Calculated properties

Crystal; System; Theory; Remark; ¹⁷O quadrupole coupling C_Q (eQV_zz/h) [MHz]; Electric field gradient asymmetry parameter
amorphous InGaZnO4 (cooled at 270 K/ps); "O atom (of a hydroxyl; neighbours Zn at 2.08 Å (which has 4 O), In at 2.22 Å (6 O), In at 2.25 Å (6 O); H at 0.971 Å; 0.97 Å from the defect) at interstitial H (charge +1; as a hydroxyl; nearest metals In at 2.7 Å, Zn at 2.8 Å, In at 2.8 Å, In at 3.1 Å and In at 3.1 Å)"; r2SCAN; "such values missed their lab check; a learned potential made the glass; includes a lasting rearrangement of the glass"; -6.44; 0.11